Computed values

rhombohedral Cs1 Te4 Y3 (space group R-3m)
functional: r²SCAN+rVV10
mean atomic volume: 33.6 Å³ per atom

hexagonal Li1 Nb1 S1 Se1 (space group P63mc)
functional: DFT-HSE06
calculated E_g (direct): 1.84 eV
calculated band gap including spin-orbit coupling: 1.13 eV